DFT results

We ran HSE06 on C14H9BrN4O (C2/m) and found that its theoretical smallest direct band-gap energy Eg,dir is 3.64 eV and its theoretical electronic band gap Eg with SOC included is 3.64 eV.

When PbAlBaH (P3m1) is calculated with r2SCAN+rVV10, the Vzz at the Ba nucleus is 3.74 ×10²¹ V/m², the EFG asymmetry parameter η at the Ba site is 0.00, the modulus of the barium nuclear quadrupole coupling e²Qq/h is 21.3 MHz, the highest NQR transition frequency for Ba is 10.7 MHz, the Vzz at the Al nucleus is 0.154 ×10²¹ V/m² and the EFG asymmetry parameter η at the Al site is 0.00.

We ran r²SCAN on InAu3 (P63/mmc) and found that its total DOS at the Fermi energy calculated with SOC is 0.34 per eV per atom.

When NbGeSb (P4/nmm) is calculated with r²SCAN, the occupation n_4d per Nb atom is 4.5, the occupied Nb 4d band center relative to the Fermi level is -2.69 eV, the occupation n_4s per Ge atom is 1.3, the occupied Ge 4s band center relative to the Fermi level is -9.36 eV, the occupation n_4p per Ge atom is 2.7 and the occupied Ge 4p band center relative to the Fermi level is -4.13 eV.

We ran r²SCAN on CaPd6In5 (Cmmm) and found that its unscreened free-electron (Drude) plasma energy is 6.02 eV, its lowest of the three principal unscreened plasma energies is 5.69 eV, its lowest plasmon energy is 11.66 eV, its plasmonic quality factor −ε1/ε2 at 633 nm is 0.39, its solar energy absorption of an opaque layer is 33 % and its VLT (10 nm film) is 41 %.

We ran r2SCAN+rVV10 on gallium(II) selenide (GaSe) (C2/m) and found that its mean Bader atomic volume of gallium is 18.2 Å³ and its mean Bader atomic volume of selenium is 31.8 Å³.

We ran r2SCAN+U on MnNa6F12 (P-1) and found that its convex hull distance ΔE_hull is 26 meV per atom and its density is 2.81 g/cc.

We ran r2SCAN+rVV10 on CmBr3·6H2O (P2/c) and found that its Cm spin moment magnitude (with SOC) is 6.33 μB and its total ms (with SOC) is 6.84 μB per formula unit.